Computed values

rhombohedral In$_2$CS (space group R$\bar{3}$m) | RPBE (remark: doubtful: it includes the strain energy of another functional's geometry) | energy of formation: 0.49 eV/atom
ZnIn2SiO6 (space group R-3) | DFT (PBEsol) | mean electron mass: 0.22 m_e
Ag9In2Sn (space group P2/m) | MACE-MPA-0 (machine-learned potential) | lowest optical phonon at the zone centre (negative if imaginary): 37.22 cm⁻¹
rhombohedral NbSiC$_2$ (space group R3m) | PET-MAD-S 1.6 (machine-learned potential) | energy of formation: -0.02 eV/atom
orthorhombic LiLaCdP$_2$ (space group Pmmm), at 10 GPa | DFT (PBEsol) | longest distance from Cd to its first shell of neighbours: 2.758 Å | change in volume: -10.41 %
tetragonal AgReS$_4$ (space group I4$_1$/amd) | DFT (PBE) (remark: doubtful) | mean electron mass: 2.04 m_e
Cs2SnBrI5 (space group I4mm) | PET-OMAD-S (machine-learned potential) (remark: without LO-TO splitting) | top optical phonon: 182 cm-1
LuTaO4 (space group I-4m2) | HSE06@PBE | calculated smallest direct gap: 5.018 eV